Calculated properties

InGaAl4N4P2 (space group Cm) by HSE06 -> compression modulus 137 GPa
NbMoS4 (space group Amm2) by r2SCAN+D3(BJ) (remark: without LO-TO splitting) -> highest-frequency Γ mode without LO–TO splitting 401 cm-1
delta-Al3Ni2, -3% uniaxial strain along [11-20], other dimensions held by HSE06 -> electronic DOS in a window of about ±0.2 eV centered on the Fermi energy 0.200 states/eV per atom, strain energy 10.30 meV atom⁻¹, stress along the uniaxial loading direction (positive for tension) -8.463 GPa
W2IrNi (space group Pmm2), -3% uniaxial strain along [100] by HSE06 -> electronic DOS in a window of about ±0.2 eV centered on the Fermi energy 0.467 states/eV per atom, mean Fermi velocity ⟨v_F⟩ 5.501 10⁵ m/s, strain energy 22.31 meV atom⁻¹, stress along the uniaxial loading direction (positive for tension) -18.29 GPa
tetragonal sodium gallate (NaGaO2) (space group I-42d) by HSE06 -> lowest optical phonon frequency at Γ (imaginary shown as negative) 147.5 cm-1
rhombohedral Ba2BiSbO6 (space group R-3) by HISS (remark: doubtful: the cell and its end members may not have kept one structure) -> alloy formation enthalpy from the R-3 parent compounds BaBiO3 and BaSbO3 -163.3 meV atom⁻¹
tetragonal PtPdSi4 (space group P4/mmm) by HISS -> volume 15.6 Å3/atom
rhombohedral cesium hexafluoroaurate (CsAuF6) (space group R-3m), -1% biaxial strain in the (0001) plane by r2SCAN+SOC -> strain energy 0.517 meV atom⁻¹, mean in-plane stress σ_∥ (positive = tensile) -0.460 GPa
rhombohedral SrPbSn2O6 (space group R3), +1.6% uniaxial strain along [0001], other dimensions held by r2SCAN -> strain energy 1.105 meV atom⁻¹, stress along the uniaxial loading direction (positive for tension) 1.423 GPa
triclinic Cd4Zn2Se2Te3S (space group P1), +2% biaxial strain in the (100) plane by TM -> calculated smallest direct gap 0.920 eV
IrAsSe (space group P213) by r2SCAN -> low-frequency dielectric constant 18.6
cubic Zr7In (space group Fm-3m) by PBEsol (remark: doubtful) -> EPC constant λ 1.237, electron mean free path at 300 K 1.356 nm
tetragonal cobalt digermanide (CoGe2) (space group I4/mcm) by HSE12 -> electronic DOS in a window of about ±0.4 eV centered on the Fermi energy 0.237 states/eV per atom
rhombohedral Ni3Se2 (space group R32) by r2SCAN -> E_f -0.29 eV per atom [measured: formation enthalpy = -0.3721 eV/atom (298.15 K, direct reaction calorimetry)]
tetragonal MgBeGe2P4 (space group I-4), +1% biaxial strain in the (110) plane by SCAN0 -> calculated smallest direct gap 2.747 eV
hexagonal Hf2Mn2Al3 (space group P6/mmm) by r2SCAN+rVV10 (remark: not the ground state) -> electronic DOS in a window of about ±0.4 eV centered on the Fermi energy 0.670 states/eV per atom, spin polarization P close to the Fermi level 15.76 %, largest atomic spin magnetic moment 3.705 Bohr magnetons
triclinic ScPdF6 (space group P-1) by r2SCAN -> volume 13.6 Å3/atom
monoclinic magnesium metavanadate (MgV2O6) (space group C2/m), -2.4% biaxial strain in the (010) plane, other dimensions held by TM -> calculated smallest direct gap 2.972 eV
Be6ZnS2Se5 (space group R3m) by PBEsol -> elastic stiffness constant C13 38.55 GPa, elastic stiffness constant C33 174.5 GPa, elastic stiffness constant C44 44.21 GPa, Poisson's ratio (Voigt–Reuss–Hill average) 0.242, longitudinal sound velocity v_l (polycrystalline) 6.016 km s⁻¹, isotropic aggregate V_S 3.509 km s⁻¹
orthorhombic V5Ir (space group Cmmm) by TPSS -> electronic DOS in a window of about ±0.2 eV centered on the Fermi energy 0.667 states/eV per atom
trigonal zinc silicon nitride (ZnSiN2) (space group P3m1), at 12 GPa by GLLB-SC -> calculated smallest direct gap 2.311 eV
tetragonal Pt2CuAl (space group I4/mmm) by PBEsol -> θ_D^el 331.4 K
hexagonal vanadium nitride (VN) (space group P-62m) by SevenNet-0 (machine-learned potential) -> E_f -0.85 eV per atom [measured: VN (Fm-3m): formation enthalpy = -220 kJ/mol]
CsCl-type cobalt aluminide, +1.2% shear strain between [110] and [001] by r2SCAN -> lowest optical phonon frequency at Γ (imaginary shown as negative) 339.5 cm-1